Pd randomly substituted for Rh in Rh (metallic rhodium) (space group Fm$\bar{3}$m) (25.0 per 100 lattice sites) was studied in DFT-PBEsol, where its RMS atomic displacement from lattice sites equals 0.03 angstrom and its largest principal lattice strain in any cell vs. the perfect crystal at the same volume (±2 points) equals 0.1 %.